Computed values

When BiNbO₄ (space group Cmc2₁, No. 36) (-1% biaxial strain in the (001) plane) is calculated with PET-OMAD-S (machine-learned potential), the E(ε) − E(0) is 1.969 meV per atom and the average in-plane stress (tensile positive) is -2.293 GPa.
We ran GFN1-xTB (tight binding) on GeSiC₂ (space group R3m, No. 160) (at 5 GPa) and found that its average volume per atom is 11.9 Å³ per atom.
We ran BEEF-vdW on Bi₂O₂Te (space group I4/mmm, No. 139) and found that its average volume per atom is 21.3 Å³ per atom.
We ran PBEsol on AlGa3O4 (space group C2) and found that its ε(0) is 15.3.